Q: What does G0W0 from r2SCAN give for BiHg2Ba (space group Pnma) (start: r²SCAN)?
A: The Z(E_F) from r2SCAN-based G0W0 is 0.71, the G0W0 band narrowing at the Fermi level (r2SCAN starting point) is 0.00 % and the G0W0 occupied bandwidth (r2SCAN starting point) is 5.94 eV.

Task: estimate the r²SCAN result for BeCd3Se4 (space group P-43m).
Answer: calculated density 5.40 g cm⁻³, E_hull (compound itself excluded from the hull) 41 meV per atom and cohesive energy per atom 2.91 eV per atom

Task: estimate the r2SCAN+rVV10 result for ordered ZnTe0.8Se0.2 (space group Imm2).
Answer: E_f -0.58 eV per atom

Q: What does G0W0 from r2SCAN (with r2SCAN's spin-orbit coupling added) give for In2SiO5 (space group Pnnm)?
A: The calculated lowest direct G₀W₀ quasiparticle gap including SOC is 4.82 eV and the calculated G0W0+SOC direct–fundamental gap difference is 0.08 eV.

Task: estimate the r²SCAN result for Co5Si3 (space group P63/mcm).
Answer: maximum atomic magnetic moment μ_max 1.06 μB, volume magnetization μ_0M 0.63 T, abs(P(E_F)) 53 % and magnetic energy difference ΔE = E_other − E_FM (lowest-energy other order) 31 meV per magnetic atom

Q: What does linear response in r2SCAN give for Sc4AsS3 (space group I4/mmm)?
A: The r2SCAN electron-phonon coupling strength is 0.51.

Task: estimate the LDA result for ZnSc6Te2(11-21) surface (space group P-62m).
Answer: γ_surf 1.27 J/m²

Task: estimate the HSE result for Al2Ge2O7 (space group C2/c).
Answer: calculated smallest direct gap 5.62 eV and calculated E_g^SOC 5.62 eV

Q: What does HSE give for Sr4CN4 (space group Pnma)?
A: The E_f is -0.67 eV per atom.

Task: estimate the r2SCAN+rVV10 result for AlGa2Sb3 (space group I-4m2).
Answer: E_f -0.21 eV per atom

Task: estimate the r2SCAN+rVV10 result for Sc5Tl2Bi2 (space group Cmce).
Answer: calculated density 7.88 g cm⁻³, E_hull (compound itself excluded from the hull) -21 meV per atom, cohesive energy per atom 4.06 eV per atom and DOS at E_F 0.52 per eV per atom

Q: What does r2SCAN+rVV10 give for Bi4AgBa2Li3 (space group P-4m2)?
A: The modulus of elasticity in shear is 19 GPa and the Young's modulus E is 48 GPa.

Q: What does r²SCAN give for GaHf4C2(0001) surface (space group P63/mmc)?
A: The workfunction is 4.70 eV.

Task: estimate the r²SCAN result for AlCu8 (space group I4/mmm).
Answer: electron–phonon coupling constant times mean square phonon energy (r2SCAN, including any spin–orbit correction) 86 meV² and logarithmic average phonon frequency ω_log in r2SCAN, including any spin-orbit correction 17.9 meV

Task: estimate the r²SCAN result for L21 VFe2Si(110) surface.
Answer: γ_surf 2.39 J/m²

Task: estimate the r2SCAN, from the Fermi surface result for Ho5S7 (space group C2/m).
Answer: average plasma frequency 2.23 eV